Computed values

Crystal & Symmetry & Case & Method & Remark & Result & experiment \\
\hline
tetragonal MgO2Zn & P4/mmm, No. 123 & neutral Mg antisite on the Zn site, 32-atom supercell at -0.75% equibiaxial strain parallel to (001), pure elements as reservoirs & DFT-PBEsol & - & energy of formation -2.84 eV & - \\
monoclinic Mo3S5Se3W & Pm, No. 6 & - & rev-vdW-DF2 & - & volume per atom 19.0 Å^3/atom & - \\
alpha-quartz O2Si(0001) slab & - & d_slab = 7.4 Å & DFT-PBE & - & average nearest-neighbor distance 1.601 angstrom; film thickness measured between the outermost atomic centers 6.688 angstrom; shortest interatomic contact 1.532 angstrom & - \\
monoclinic AlN5Sc3Y & Cm, No. 8 & - & DFT-PBEsol & - & volume per atom 11.3 Å^3/atom & - \\
Tl2SnCl6 & Fm-3m & (111) surface, 5.9 Å film & HSE06@PBE & - & calculated smallest direct gap 4.092 eV & - \\
tetragonal NbRu2Ti & P4/mmm, No. 123 & - & PET-OMat-S (machine-learned potential) & - & Hill-averaged shear modulus GH 81.18 GPa; Young's modulus (Voigt–Reuss–Hill average) 216.5 GPa; C11 342.2 GPa; C12 135.2 GPa; C13 173.7 GPa; C33 302.6 GPa & - \\
alpha-Zr(0001) slab & P63/mmc, No. 194 & d_slab = 15.4 Å & ADP (force field) & - & surface energy σ 0.90 J/m2 & Zr (α (hcp), P63/mmc): mean surface energy = 1.9 J/m² \\
rhombohedral GaInS2 & R3m, No. 160 & two-dimensional (2D) nanosheet, 2-layer-thick film & PBE+D4 & doubtful & E_vac − E_CBM 4.83 eV & - \\